- Ti(0001) on AlN(11−20) (wurtzite structure): r2SCAN+rVV10 with HSE06 band edges electron barrier height 2.48 eV
- CaSi/AlGaSb₂ (001): r2SCAN with HSE06 band edges (remark: this method failed a lab check: a barrier's change between two contacts on one III–V crystal; this method failed a lab check: a barrier's change between two nitrides or other such compounds on Si or Ge) electron barrier height 0.25 eV, hole barrier height 0.60 eV